formula & symmetry & functional & bulk modulus B [GPa] \\
\hline
La$_4$RuPt$_3$ & Pmm2, No. 25 & r²SCAN & 84 \\
Sc$_2$BiTe & P6$_3$/mmc, No. 194 & r²SCAN & 63 \\
thortveitite-type Sc$_2$Si$_2$O$_7$ & - & r²SCAN & 173 \\
Lu4Cu4O9 & P21/m & r2SCAN+U & 131 \\
black dioptase (CuSiO$_3$) & - & r2SCAN+U & 89 \\
NaMgAlIrO$_6$ & R3, No. 146 & r2SCAN+rVV10 & 188 \\
LuCr$_2$Ga$_4$ & I4/mmm, No. 139 & r²SCAN & 86 \\
CuO & Pm$\bar{3}$m, No. 221 & r2SCAN+U & 184 \\
Nb$_5$Fe$_3$ & P4/mmm, No. 123 & r²SCAN & 166 \\
ZrFe$_4$Si$_2$ & Pnnm, No. 58 & r²SCAN & 149 \\
CuGa2 & Fm-3m & r²SCAN & 92 \\
Ca4As2Te & I-42d & r²SCAN & 45 \\
MnBi & P4/mmm, No. 123 & r²SCAN & 50 \\
AuIn$_2$Bi & P$\bar{3}$m1, No. 164 & r2SCAN+rVV10 & 67 \\
Ni$_2$SnO$_4$ & Cmmm, No. 65 & r2SCAN+U & 134 \\
LiYZrON$_2$ & R3m, No. 160 & r2SCAN+rVV10 & 135 \\
ScGaAl$_2$O$_6$ & Cm, No. 8 & r²SCAN & 178 \\
Mn$_3$Ni & P4/mmm, No. 123 & r²SCAN & 106 \\
Ti$_3$VC$_4$ & Cmmm, No. 65 & r²SCAN & 278 \\
Hf$_2$Mn$_3$Al & P6$_3$/mmc, No. 194 & PBEsol & 189 \\
PrCd$_3$ & Fm$\bar{3}$m, No. 225 & r²SCAN & 62 \\
TaNi$_4$CuZn$_2$Al$_2$ & R$\bar{3}$m, No. 166 & r²SCAN & 172 \\
Sr6Pb2NF & P4/mmm & r2SCAN+rVV10 & 40 \\
La$_5$CoGa$_2$ & Pbam, No. 55 & r²SCAN & 43 \\
CoPd6PtSi4 & P-62m & r²SCAN & 188 \\
Ta2O3 & R-3 & r2SCAN+rVV10 & 167 \\
NiPdCl$_4$ & P2/m, No. 10 & r2SCAN+U & 19 \\
Mg$_6$TcO$_8$ & Fm$\bar{3}$m, No. 225 & r²SCAN & 144 \\
MnSbO(BO$_3$) & Pnma, No. 62 & r2SCAN+U & 63 \\
Ti$_2$MoFe$_6$ & P6$_3$/mmc, No. 194 & r²SCAN & 157 \\
Bi$_2$MnO$_4$ & P2$_1$/c, No. 14 & r²SCAN & 36 \\
KNaBi$_4$V$_2$O$_{12}$ & P1, No. 1 & r2SCAN+rVV10 & 43 \\